Simulation summary

Compound  Space group  System  Theory  Remark  Result
triclinic HfZr2CrC4  P1  P1 order  PBEsol+DMFT  -  theoretical energy band gap 0.00 eV
tetragonal Ti4FeAl5  P4/mmm  on the lattice of Mn4FeAl5  PBEsol  -  average nearest-neighbor distance 2.508 Å; average Ti-site bond length (first coordination sphere) 2.694 Å
tetragonal WFeRu6  P4/mmm  -  HSE06  not the ground state; doubtful  ΔHf 0.09 eV atom⁻¹
cubic BiTe  Fm-3m  -  PBEsol  doubtful  density of states N(E) averaged over approximately EF ± 0.2 eV 0.790 states/eV per atom
hexagonal Mo2In2C  P6_3/mmc  -  LDA  -  density of states N(E) averaged over approximately EF ± 0.2 eV 0.534 states/eV per atom
Cu6Fe2ZrS8  P-4m2  -  MACE-MPA-0 (machine-learned potential)  not the ground state  G_Hill 22.50 GPa; Young's modulus (Voigt–Reuss–Hill average) 60.54 GPa; c11 102.8 GPa; c12 43.62 GPa; c13 52.64 GPa; c33 84.14 GPa
monoclinic FeNb2Se6  C2/m  -  rVV10  -  average distance from the Fe site to its 4 nearest neighbors 2.403 Å
Ruddlesden-Popper Ba2SnO4  I4/mmm  -  TASK  doubtful  direction-averaged hole mass mh (harmonic mean) 1.891 m₀
rhombohedral Cr3GaTiSe8  R3m  spins parallel  PBEsol  -  cell volume per atom 20.8 Å^3/atom
tetragonal MgY3Sn2  P4/mmm  on the lattice of MgY3Ga2  HSE06  -  density of states N(E) averaged over approximately EF ± 0.2 eV 0.413 states/eV per atom; c11 74.76 GPa; c12 98.61 GPa; c13 73.94 GPa; c33 112.7 GPa; c44 21.21 GPa
orthorhombic FeCo3Ni4  Immm  +1.6% biaxial strain in the (100) plane  EAM (force field)  -  strain energy per atom 2.591 meV atom⁻¹; average of the two in-plane principal stresses (tension taken as positive) 2.139 GPa
tetragonal Co2NiIn  P4/mmm  -  HSEsol  -  net magnetic moment μ 1.04 μB per atom